First-principles data

* m-hafnia, N substitutional on O next to a Ca substitutional on Hf, charge 0, spin 1/2, on the O site with 3 Hf at a mean 2.08 Å, about C1 symmetry, nucleus: Hf with 6 O at 2.05 to 2.25 Å and 1 N at 2.40 Å, 2.4 Å from the atom with the most spin: r²SCAN on HSE06 geometries (remark: the isotropic part lacks core polarization) ¹⁷⁷Hf isotropic hyperfine parameter a_iso -12.2 MHz, dipolar ¹⁷⁷Hf hyperfine coupling constant T (A∥ = a_iso + 2T) 1.43 MHz